{"compound": "adsorbed CHC on the Al/Ir-terminated (110) surface of IrAl", "system": "1.02 nm² cell", "method": "optB88-vdW//rev-vdW-DF2", "remark": "not checked against measurements", "integral formation energy per adsorbate at 6.8 nm⁻², CH4(g)/H2(g) references [eV]": 3.42, "integral formation energy per adsorbate at 7.8 nm⁻², CH4(g)/H2(g) references [eV]": 3.51, "integral formation energy per adsorbate at 8.8 nm⁻², CH4(g)/H2(g) references [eV]": 3.66, "integral formation energy per adsorbate at 9.8 nm⁻², CH4(g)/H2(g) references [eV]": 3.80}
{"compound": "atomic fluorine adsorbed as a layer on Rh(211)", "system": "1.07 nm² cell", "method": "RPBE//rev-vdW-DF2", "remark": "lies above a mixture of thinner and denser layers in rev-vdW-DF2", "average formation energy per adsorbate at a coverage of 11.2 nm⁻², relative to gas-phase F2 [eV]": -2.15}
{"compound": "Mo/Si-terminated tetragonal MoSi2(110) surface with an adsorbed CH layer", "system": "1.25 nm² cell", "method": "optB88-vdW//rev-vdW-DF2", "remark": "not checked against measurements; the surface itself rearranges; may be far too high, as forms that rebuild the surface were set aside", "integral formation energy per adsorbate at 9.6 nm⁻², CH4(g)/H2(g) references [eV]": 1.58}
{"compound": "an adlayer of SiF on Ir(111)", "system": "1.03 nm² cell", "method": "RPBE//rev-vdW-DF2", "remark": "the surface itself rearranges", "average formation energy ΔE_form per adsorbed species at 11.6 adsorbates/nm², with gaseous HF, SiH4 and H2 as references [eV]": -1.87}
{"compound": "P adatom overlayer on Al/Rh-terminated RhAl(110)", "system": "1.01 nm² cell", "method": "r2SCAN+rVV10//rev-vdW-DF2", "remark": "not checked against measurements", "integral formation energy per adsorbate at 1.0 nm⁻², PH3(g)/H2(g) references [eV]": -0.96, "integral formation energy per adsorbate at 4.0 nm⁻², PH3(g)/H2(g) references [eV]": -0.97, "integral formation energy per adsorbate at 5.9 nm⁻², PH3(g)/H2(g) references [eV]": -0.87, "integral formation energy per adsorbate at 7.9 nm⁻², PH3(g)/H2(g) references [eV]": -0.86, "integral formation energy per adsorbate at 9.9 nm⁻², PH3(g)/H2(g) references [eV]": -0.76, "integral formation energy per adsorbate at 11.9 nm⁻², PH3(g)/H2(g) references [eV]": -0.72}
{"compound": "an adlayer of atomic Cl on W(110)", "system": "1.14 nm² cell", "method": "RPBE//rev-vdW-DF2", "average formation energy per adsorbate at a coverage of 12.3 nm⁻², relative to gas-phase Cl2 [eV]": -1.50, "average formation energy per adsorbate at a coverage of 14.1 nm⁻², relative to gas-phase Cl2 [eV]": -1.05}
{"compound": "H adatom overlayer on Si/Ti-terminated Ti5Si3(0001)", "system": "1.44 nm² cell", "method": "optB88-vdW//rev-vdW-DF2", "remark": "not checked against measurements; lies above a mixture of thinner and denser layers in rev-vdW-DF2; its magnetic state may differ from rev-vdW-DF2's", "average formation energy per adsorbate at a coverage of 8.3 nm⁻², relative to gas-phase H2 [eV]": -0.54, "average formation energy per adsorbate at a coverage of 12.5 nm⁻², relative to gas-phase H2 [eV]": -0.41}
{"compound": "Cu(111) bearing a layer of Cu adatoms", "system": "0.9 nm² cell", "method": "rev-vdW-DF2", "remark": "not checked against measurements", "E_f per adsorbate at 1.1 nm⁻² (average, referenced to bulk Cu) [eV]": 0.81, "E_f per adsorbate at 17.7 nm⁻² (average, referenced to bulk Cu) [eV]": -0.01, "E_f per adsorbate at 21.1 nm⁻² (average, referenced to bulk Cu) [eV]": 0.18}